1. ZrWC2 (P-6m2), (11-20) surface, 9.3 Å film: DFT-PBEsol WF 3.9 eV
2. SnCdP2 (R3m): MACE-MPA-0 (machine-learned potential) cell volume per atom 27 Å³ per atom
3. Al3GaIn2N6 (Cm), neutral aluminum self-interstitial (Al_i), 36-atom host supercell: DFT-PBE (remark: doubtful) total magnetic moment per cell 0.000 μ_B, maximum site-projected spin moment 0.000 μ_B
4. In2Au4Rb (I4/mcm): r2SCAN+SOC DOS near EF (about ±0.4 eV) 0.345 states/eV per atom
5. C15b Ni5Zr, niobium on the zirconium site (NbZr), 1 in every 4 substituted: DFT-r2SCAN maximum site-projected spin moment 0.539 μ_B
6. hcp Cu(0001) surface (P63/mmc), 16.5 Å thin film: DFT (LDA) DOS near EF (about ±0.2 eV) 0.301 states/eV per atom
7. PtGe2 (Pnnm): DFT-PBE (remark: doubtful: it includes the strain energy of another functional's geometry) formation energy per atom -0.3 eV/atom
8. Bi2MnSe2Te2 (R3m), atomically thin sheet, 2-layer-thick film: r2SCAN+rVV10 maximum site-projected spin moment 4.384 μ_B
9. tetragonal SiS2 (I-42d), (110) surface, 13.6 Å film: DFT (LDA) (remark: doubtful: it includes the strain energy of another functional's geometry) surface formation energy 0.8 J/m2
10. HfSTe (P3m1), As substituting for S, 1 in 9: optB88-vdW ΔE_sub 1.9 eV
11. In2AlGaP2As2 (Fmm2): DFT-PBEsol formation energy per atom -0.3 eV/atom
12. LiAgS (Cmcm): DFT (LDA) a 4.545 Å, unit-cell parameter b 6.421 Å, lattice parameter c 7.102 Å, mass per unit volume 4.707 g cm⁻³, average nearest-neighbor distance 2.370 Å, separation of the closest pair of atoms 2.351 Å